{"formula": "At3 Cs1 K2", "sg": "P-3m1", "xc": "r2SCAN+D3(BJ)-ATM+SOC", "orientationally averaged effective hole mass (harmonic average) [m_e]": 0.735}
{"formula": "Au2 Ba1 Ga2", "sg": "P4/nmm", "case": "In incorporated on the Ga sublattice (4-fold site), 1-in-16 replacement", "xc": "r²SCAN", "ΔE_sub [eV]": 0.0}
{"formula": "Ir2 La2 Pd1 Zn1", "sg": "C2/m", "xc": "vdW-DF", "cell volume per atom [Å^3/atom]": 20}
{"formula": "In1 Pt1 Rh1 Sc1(100) surface", "sg": "I-4m2", "case": "6.4 Å thick film", "xc": "HSE06", "DOS within ~0.2 eV of E_F [states/eV per atom]": 0.378}
{"formula": "Sc3Pt2Ga3", "sg": "P-62m", "xc": "LDA", "DOS within ~0.2 eV of E_F [states/eV per atom]": 0.590}
{"formula": "Co2 Fe5 Ni1", "sg": "Pm", "case": "neutral Fe-site vacancy (next to 6 Fe and 2 Ni), 32-atom host supercell", "xc": "PBEsol", "DOS within ~0.4 eV of E_F [states/eV per atom]": 1.004, "spin polarization near the Fermi level [%]": -43.51, "total magnetization of the cell [Bohr magnetons]": 65.33, "largest local magnetic moment (spin contribution) [Bohr magnetons]": 2.753}
{"formula": "Ge3 Mo2 Si1", "sg": "Cm", "xc": "HSE12s", "DOS within ~0.4 eV of E_F [states/eV per atom]": 0.091}
{"formula": "BaSr2Fe2O6", "sg": "I4/mmm", "case": "(101) surface, 7.6 Å film", "xc": "LDA", "remark": "not the ground state", "DOS within ~0.2 eV of E_F [states/eV per atom]": 0.326, "spin polarization near the Fermi level [%]": -69.56, "largest local magnetic moment (spin contribution) [Bohr magnetons]": 3.688}
{"formula": "In1 Pd1", "sg": "P2_13", "xc": "TM", "remark": "doubtful", "DOS within ~0.2 eV of E_F [states/eV per atom]": 0.292}
{"formula": "F5 H2 K2 Mn1 O1", "sg": "P2_1/m", "case": "S incorporated on the O sublattice, 1-in-4 replacement", "xc": "r²SCAN", "remark": "not the ground state", "ΔE_sub [eV]": 2.9}
{"formula": "Cu2 Ni1 Sc3", "sg": "Cmmm", "xc": "PBEsol", "elastic Debye temperature θ_D [K]": 374.6}
{"formula": "MgLa2Ga2", "sg": "P4/mbm", "case": "Zn substituting for Ga, 1 in 12", "xc": "MACE-MPA-0 (machine-learned potential)", "ΔE_sub [eV]": 0.7}
{"formula": "Ge1 S5 Se5 Sn4", "sg": "Cm", "xc": "rVV10", "orientationally averaged effective hole mass (harmonic average) [m_e]": 0.652}
{"formula": "As1 In2 P1(010) surface", "sg": "Pmc2_1", "case": "7.3 Å thick film", "xc": "PBEsol", "surface energy γ [J/m²]": 0.5}
{"formula": "Cl1 F6 K1", "sg": "R-3", "xc": "PET-MAD-S 1.6+D3(BJ) (machine-learned potential)", "cell volume per atom [Å^3/atom]": 14}
{"formula": "Ag2Cu2In", "sg": "R-3m", "xc": "SG4", "calculated band gap [eV]": 0.0}
{"formula": "Fe3 Sn1", "sg": "P6_3/mmc", "case": "Pt incorporated on the Fe sublattice, 1-in-18 replacement", "xc": "PBEsol", "DOS within ~0.4 eV of E_F [states/eV per atom]": 0.804, "spin polarization near the Fermi level [%]": -29.26, "total magnetization of the cell [Bohr magnetons]": 38.05, "largest local magnetic moment (spin contribution) [Bohr magnetons]": 2.349}
{"formula": "HfTaSSe3", "sg": "Pm", "xc": "LDA", "DOS within ~0.2 eV of E_F [states/eV per atom]": 0.364}
{"formula": "LiCuGa2Se4", "sg": "I-42m", "case": "Zn substituting for Ga, 1 in 10", "xc": "HSE06", "remark": "doubtful: it includes the strain energy of another functional's geometry", "ΔE_sub [eV]": 1.0}
{"formula": "Mg1 O3 Zn2(010) surface", "sg": "Pmn2_1", "case": "9.6 Å thick film", "xc": "vdW-DF3-opt1", "ionization potential (IP) [eV]": 5.2}
{"formula": "CuHg3Co4S8", "sg": "R-3m", "xc": "r²SCAN", "remark": "doubtful: the cell and its end members may not have kept one structure", "excess enthalpy over a mechanical mixture of R-3m HgCoS2 and R-3m CuCoS2 [meV/atom]": 25.52}
{"formula": "N3 Sc2 Y1", "sg": "P-3m1", "case": "neutral Sc-on-Y antisite, supercell size: 24 atoms, reference: pure elements", "xc": "r²SCAN", "formation enthalpy [eV]": -0.4}
{"formula": "As2 Co1 P2 Rh1", "sg": "Pc", "xc": "PBEsol", "electron effective mass [m_e]": 0.66}
{"formula": "Au8 Ca1 Pd4", "sg": "C2/m", "case": "neutral Au-site vacancy (10-fold site), supercell size: 26 atoms, reference: pure elements", "xc": "r²SCAN", "formation enthalpy [eV]": 1.1}